At the transition-state theory on optB88-vdW//r2SCAN+rVV10 level, the reaction [C7H5O2]* + MoCl5 → Cl* + [C7H5O2]MoCl4 at a full inhibitor layer of benzoic acid (bound by PhCOOH + NH2* → C7H5O2* + NH3; 4.3 per nm²) on amorphous Si3N4 with 4.3 NH2 and 4.3 NH per nm² (1.16 nm² cell, gas at 10 Pa) (remark: not checked against measurements; from a constrained structure, not a true saddle; its edge-sharing tetrahedra may be unusually reactive; one patch of a glass that a learned potential made; the slab has a lower form; with estimated vibrations) shows a decadic logarithm of the rate coefficient in s⁻¹ for reaction out of the adsorbed state at 400 °C of -21.1.